{"formula": "NbW5Mo4", "sg": "P4/mmm", "case": "neutral W vacancy (V_W), site 1d at 0.5 0.5 0.5, W-rich", "xc": "r²SCAN", "unrelaxed formation energy [eV]": 3.29, "change of net moment [μB]": 0.0}
{"formula": "AlB2-type niobium diboride", "sg": "P6/mmm", "case": "neutral B vacancy (V_B), B-rich", "xc": "r²SCAN", "unrelaxed formation energy [eV]": 0.23, "change of net moment [μB]": 0.0}
{"formula": "lutetium gallium garnet (Lu3Ga5O12)", "sg": "Ia-3d", "case": "neutral Lu vacancy (V_Lu), Lu-rich", "xc": "r²SCAN", "unrelaxed formation energy [eV]": 15.95, "change of net moment [μB]": 3}
{"formula": "WC-type tungsten mononitride", "case": "neutral W vacancy (V_W), W-rich", "xc": "r²SCAN", "unrelaxed formation energy [eV]": -2.56, "change of net moment [μB]": 0.0}
{"formula": "GaAl3N4", "sg": "P-43m", "case": "neutral Ga vacancy (V_Ga), Ga-rich", "xc": "r²SCAN", "unrelaxed formation energy [eV]": 7.94, "change of net moment [μB]": 3}
{"formula": "Ca2CuZn2P3", "sg": "P63/mmc", "case": "neutral P vacancy, site 4f at 1/3 2/3 0.07, P-rich", "xc": "r²SCAN", "unrelaxed formation energy [eV]": 3.64, "change of net moment [μB]": 1}
{"formula": "α-tungsten monoboride", "case": "neutral W vacancy (V_W), W-rich", "xc": "r²SCAN", "unrelaxed formation energy [eV]": 1.62, "change of net moment [μB]": 0.0}
{"formula": "ScMn6Sn6", "sg": "P6/mmm", "case": "neutral Sc vacancy (V_Sc), Sc-rich", "xc": "r²SCAN", "unrelaxed formation energy [eV]": 2.28, "change of net moment [μB]": 0.5}
{"formula": "BiMg2O2(PO4)", "sg": "Cmcm", "case": "neutral Bi vacancy (V_Bi), Bi-rich", "xc": "r²SCAN", "unrelaxed formation energy [eV]": 8.35, "change of net moment [μB]": 1}
{"formula": "BaTaSe3", "sg": "P63/mmc", "case": "neutral Ba vacancy (V_Ba), Ba-rich", "xc": "r2SCAN+rVV10", "unrelaxed formation energy [eV]": 4.47, "change of net moment [μB]": 0.0}
{"formula": "CuPS3", "sg": "P42/mnm", "case": "neutral S vacancy (V_S), site 4f at 0.21 0.21 0, S-rich", "xc": "r²SCAN", "unrelaxed formation energy [eV]": 1.64, "change of net moment [μB]": 0.0}
{"formula": "Y2NiPt3Si4", "sg": "P-4m2", "case": "neutral Pt vacancy (V_Pt), site 1b at 0.5 0.5 0, Pt-rich", "xc": "r²SCAN", "unrelaxed formation energy [eV]": 2.89, "change of net moment [μB]": 0.0}
{"formula": "Sc2AsSe", "sg": "P63/mmc", "case": "neutral Sc vacancy, Sc-rich", "xc": "r²SCAN", "unrelaxed formation energy [eV]": 2.64, "change of net moment [μB]": 0.0}
{"formula": "La2CuMnSe5", "sg": "Cmc21", "case": "neutral La vacancy (V_La), site 4a at 0 0.12 0, La-rich", "xc": "r²SCAN", "unrelaxed formation energy [eV]": 7.17, "change of net moment [μB]": -2.6}
{"formula": "Ba5Ta2O9(O2)", "sg": "C2/c", "case": "neutral Ba vacancy (V_Ba), site 8f at 0.01 0.16 0.48, Ba-rich", "xc": "r²SCAN", "unrelaxed formation energy [eV]": 8.04}
{"formula": "Sr2Bi2O2Se3", "sg": "C2/m", "case": "neutral Se vacancy (V_Se), site 4i at 0.37 0 0.29, Se-rich", "xc": "r²SCAN", "unrelaxed formation energy [eV]": 2.82, "change of net moment [μB]": 0.0}
{"formula": "Ba2Sb3", "sg": "P21/c", "case": "neutral Sb vacancy (V_Sb), site 4e at 0.41 0.71 0.67, Sb-rich", "xc": "r2SCAN+rVV10", "unrelaxed formation energy [eV]": 1.54, "change of net moment [μB]": 1}
{"formula": "LaY3O6", "sg": "C2", "case": "neutral La vacancy (V_La), site 2a at 0 0 0, La-rich", "xc": "r²SCAN", "unrelaxed formation energy [eV]": 14.72, "change of net moment [μB]": 1}
{"formula": "Ca4AsNTe", "sg": "Cmcm", "case": "neutral N vacancy, N-rich", "xc": "r2SCAN+rVV10", "unrelaxed formation energy [eV]": 4.02}
{"formula": "BaCo2Ge2", "sg": "I4/mmm", "case": "neutral Co vacancy (V_Co), Co-rich", "xc": "r²SCAN", "unrelaxed formation energy [eV]": 1.01, "change of net moment [μB]": 0.8}
{"formula": "Ta5B6", "sg": "Cmmm", "case": "neutral Ta vacancy (V_Ta), site 2a at 0 0 0, Ta-rich", "xc": "r²SCAN", "unrelaxed formation energy [eV]": 2.67, "change of net moment [μB]": 0.0}
{"formula": "Ga7AlSb8", "sg": "F-43m", "case": "neutral Sb vacancy (V_Sb), site 16e at 0.88 0.88 0.88, Sb-rich", "xc": "r2SCAN+rVV10", "remark": "ends as Ga on Sb's site beside a vacancy of Ga", "unrelaxed formation energy [eV]": 3.77}
{"formula": "TaBO4", "sg": "I41/amd", "case": "neutral Ta vacancy, Ta-rich", "xc": "r²SCAN", "unrelaxed formation energy [eV]": 20.95, "change of net moment [μB]": 1}
{"formula": "HfTiN2", "sg": "P4/mmm", "case": "neutral Hf vacancy (V_Hf), Hf-rich", "xc": "r²SCAN", "unrelaxed formation energy [eV]": 3.86, "change of net moment [μB]": 0.0}